First-principles data

harmonic transition-state theory on r²SCAN+rVV10//rev-vdW-DF2 predicts that the dissociation of adsorbed CH3CH2I into adsorbed C2H5 and I on PF3-precovered Mo(110) (3.6 PF3 per nm²) (periodic surface cell of 1.12 square nanometres) (remark: the same calculation in rev-vdW-DF2 missed its lab check on clean surfaces' barriers; any barrier to entering the layer is left out; further bonds break past the saddle) has a log₁₀ of the reaction probability per gas-surface collision at 300 °C, without blocking by the layer of 0.0.
harmonic transition-state theory on RPBE//rev-vdW-DF2 predicts that the reaction HI* → H* + I* on Ru(0001) precovered with 1.9 (EtCp) per nm² (periodic surface cell of 1.59 square nanometres) (remark: any barrier to entering the layer is left out) has a log₁₀ of the reaction probability per gas-surface collision at 300 °C, without blocking by the layer of -7.4.